Computed values

Task: estimate the r2SCAN+rVV10 result for the band of the rock of NH2 bonded to Al (the lower in wavenumber of 2 such; 2 modes per cell) at the reacting site after the step N-H* + HfCl4 → N-HfCl3* + HCl on AlN(10-10) with all Al on-top sites singly occupied by NH2 and all N on-top sites by H (0.9 nm² cell) (remark: not checked against measurements; noisy force constants; the product may have lower forms; less sure, as it couples to atoms that were held).
Answer: out-of-plane IR intensity per cell 1.3 km/mol

Q: What does PBEsol give for the band of the O-H stretch of OH bonded to two Zr (one mode per cell) at the reacting site after the step O-H* + HfCl4 → O-HfCl3* + HCl on hydroxylated (001)-oriented monoclinic ZrO2 surface with 7.5 × 10¹⁴ bridging OH/cm² (1.1 nm² cell) (remark: not checked against measurements; the product may have lower forms; rough, from few k-points)?
A: The per-cell infrared absorption intensity summed over x and y in the surface plane is 77 km/mol.

Task: estimate the PBEsol result for the band of the Ga-O stretch of O bonded to Al, Ga and In (mixed with the Al-O stretch of O bonded to Al, Ga and In; skeletal bend at In bonded to five O; one mode per cell) at the reacting site before the step O-H* + O-AlMe2* → (O)2AlMe* + CH4 (earlier: AlMe3 monomer binds at O-H and loses Me as CH4) on amorphous InGaZnO4 with 6.9 OH/nm² (1.2 nm² cell) (remark: not checked against measurements; one small patch, and a learned potential made the glass).
Answer: out-of-plane IR intensity per cell 30 km/mol

Q: What does r2SCAN+rVV10 give for the band of the umbrella of CH3 bonded to Ir (one mode per cell) at the reacting site before the step Me* → CH2* + H* (earlier: Me is adsorbed alone) on Ir(111) (clean) (1.0 nm² cell) (remark: not checked against measurements)?
A: The out-of-plane IR intensity per cell is 0.0 km/mol.

Q: What does r2SCAN+rVV10 give for the band of the rock of CH3 bonded to C (mixed with the C-C stretch of CH3 bonded to C; 2 modes per cell) at the reacting site after the step O-H* + Ru(EtCp)2 → O-Ru(EtCp)* + EtCpH on α-Al2O3(0001) (hydroxylated, bridging OH: 15.3 nm⁻²) (1.4 nm² cell) (remark: not checked against measurements; the product may have lower forms)?
A: The out-of-plane IR intensity per cell is 0.4 km/mol.

Task: estimate the PBEsol result for the band of the rock of CH2 bonded to C and Zn (one mode per cell) at the reacting site after the step ZnEt2 → ZnEt* + Et* on Rh(111) (clean) (1.0 nm² cell) (remark: not checked against measurements; the product may have lower forms).
Answer: out-of-plane IR intensity per cell 0.0 km/mol

Q: What does PBEsol give for the band of the O-H stretch of weakly hydrogen-bonded OH bonded to Ge and Hf (one mode per cell) at the reacting site after the step O-H* + HfCl4 → O-HfCl3* + HCl on Ge(100)-(2×1) surface made up of H–Ge–Ge–OH dimers with all OH groups on one side of the row (1.3 nm² cell) (remark: not checked against measurements; the product may have lower forms)?
A: The out-of-plane IR intensity per cell is 37 km/mol.

Q: What does r2SCAN+rVV10 give for the band of the antisymmetric Mo-C stretch of C bonded to three Mo, O and W (the highest in wavenumber of 3 such; one mode per cell) at the reacting site after the step W(CO)6 → W(CO)5* + CO* on Mo(110) (clean) (1.1 nm² cell) (remark: not checked against measurements; the product may have lower forms)?
A: The out-of-plane IR intensity per cell is 1.4 km/mol.